C14 Laves phase KNa2
functional: SOGGA
density of states within about 0.4 eV of the Fermi energy: 0.580 states/eV per atom